Q: What does HSE06 give for monoclinic Ag₃GaMgZn(100) (space group P2₁/m) (14.8 Å thick)?
A: The calculated energy band gap is 0.0 eV.

Experimentally, MnO2 (phase not stated) has a band gap of 0.25 eV.
Q: What does LDA give for γ-MnO2 (space group C2/m) (remark: not the ground state)?
A: The calculated energy band gap is 0.2 eV.

Q: What does r2SCAN give for orthorhombic Ti₃W₄ (space group Fmm2)?
A: The calculated energy band gap is 0.0 eV.

Task: estimate the LDA result for tetragonal InMnTi₂ (space group P4/mmm).
Answer: calculated energy band gap 0.0 eV

Task: estimate the PBEsol result for a (10-10) film of Sc3IrGa2Al3 (about 12 Å thick (on the ordered crystal's own axes), with Sn for the outermost Ga).
Answer: calculated energy band gap 0.0 eV

Q: What does HSE12s give for the (10-10) surface of NbMo6 (space group R-3) (6.8 Å film)?
A: The calculated energy band gap is 0.0 eV.

Q: What does PBEsol give for hexagonal Au₃Pd (space group P6₃/mmc)?
A: The calculated energy band gap is 0.0 eV.

Task: estimate the HISS result for a (100)-oriented film of ordered Hf₀.₅Zr₀.₅TaSi (approximately 8 Å thick, with Ti on the outermost Ta sites).
Answer: calculated energy band gap 0.0 eV